[r²SCAN+SOC] Sc4PtCu2Ga in R-3m, Zr substituting for Sc (14-fold site), 1 in 16: N(E) within ~0.4 eV of EF = 0.617 states/eV per atom
[r²SCAN] tetragonal PrCu₂Ge₂ in I4/mmm: N(E) within ~0.4 eV of EF = 0.471 states/eV per atom, spin polarisation in the vicinity of the Fermi level = 39.87 %, maximum local spin moment = 1.962 Bohr magnetons [expt.: ordered moment 2.53 μB (for Pr)]
[TASK] karelianite (V₂O₃): N(E) within ~0.4 eV of EF = 0.605 states/eV per atom, spin polarisation in the vicinity of the Fermi level = 100 %, maximum local spin moment = 2.047 Bohr magnetons [expt.: ordered moment 1.2 μB (for V)]
[r²SCAN+rVV10] YCuAl2 in C2/m, neutral Y vacancy (20-fold site), 36-atom cell: N(E) within ~0.4 eV of EF = 0.506 states/eV per atom